Formula & Method & Remark & Result \\
\hline
one Ir atom adsorbed on the Co(0001) slab with an applied equibiaxial tensile strain of 1.5% & r2SCAN+rVV10 & not checked against measurements & hopping diffusion barrier E_hop along the lowest-barrier direction 0.064 eV \\
single Ni adatom on θ-TaN(0001), with a full layer of NH in the places of the next N & rev-vdW-DF2 & the same calculation in r2SCAN+rVV10 missed its lab check on barriers; an idealized termination & hopping diffusion barrier E_hop along the lowest-barrier direction 0.721 eV \\
one Ir adatom on the Rh(111) surface biaxially compressed by 1.5% & r2SCAN+rVV10 & not checked against measurements; functionals disagree on its spin; the slab's magnetism may be an artefact & hopping diffusion barrier E_hop along the lowest-barrier direction 0.168 eV \\
one Mn atom adsorbed on the (0001) face of Ru whose fcc hollows are saturated with H & r2SCAN+rVV10 & this method missed its lab check on barriers & hopping diffusion barrier E_hop along the lowest-barrier direction 0.266 eV \\
isolated Co adatom on Cu(100) whose top layer contains Ni at a fraction of 1/4 & DFT (PBEsol) & not checked against measurements; the added element's arrangement is assumed & hopping diffusion barrier E_hop along the lowest-barrier direction 1.032 eV; E_a for exchange with a surface atom 0.868 eV \\
one adsorbed Si atom on an Mo(110) substrate & r2SCAN+rVV10 & this method missed its lab check on barriers & hopping diffusion barrier E_hop along the lowest-barrier direction 0.776 eV \\
isolated Cu adatom on Ta(110) whose top layer contains Ir at a fraction of 1/4 & RPBE & not checked against measurements; the added element's arrangement is assumed & hopping diffusion barrier E_hop along the lowest-barrier direction 0.397 eV \\
one adsorbed Mo atom on an Fe(100) substrate & r2SCAN+rVV10 & this method missed its lab check on barriers & hopping diffusion barrier E_hop along the lowest-barrier direction 0.404 eV; E_a for exchange with a surface atom 0.739 eV \\
one Cu adatom on the W(110) surface biaxially compressed by 3% & DFT (PBEsol) & not checked against measurements & hopping diffusion barrier E_hop along the lowest-barrier direction 0.304 eV \\
a single Ru adatom on Ir(111) under 1.5% of biaxial tension & r2SCAN+rVV10 & not checked against measurements; functionals disagree on its spin & hopping diffusion barrier E_hop along the lowest-barrier direction 0.295 eV \\
single Rh adatom on F-terminated Si(111) (one F per surface Si atom) & r2SCAN+rVV10 & this method missed its lab check on barriers; it lies within the top layers, so is no ordinary adatom; may depend on the cell and k-mesh; an idealized termination & hopping diffusion barrier E_hop along the lowest-barrier direction 1.732 eV \\
a single Zn adatom on bare TiN(111), ending in Ti & RPBE & the same calculation in r2SCAN+rVV10 missed its lab check on barriers; the slab's magnetism may be an artefact & hopping diffusion barrier E_hop along the lowest-barrier direction 0.111 eV \\